First-principles data

β-Si3N4 (space group P63/m, no. 176), silicon–hydrogen defect pair (Si(N)–H(i)), charge +1, spin 1/2, on the N site with 3 Si at a mean 1.74 Å, about Cs symmetry, nucleus: N with 3 Si at 1.68 to 1.73 Å, 3.12 Å from the atom with the most spin
functional: HSE06 hybrid DFT
remark: this charge is never the stable one
isotropic ¹⁴N hyperfine coupling a: 14.8 MHz
axial ¹⁴N hyperfine coupling b (A∥ = a + 2b): 2.14 MHz
quadrupole coupling eQVzz/h of ¹⁴N: -2.00 MHz
field-gradient asymmetry η: 0.32
net spin on the atom (in its Voronoi cell): 0.046 electrons
net s spin on the atom (in its PAW sphere): 0.005 electrons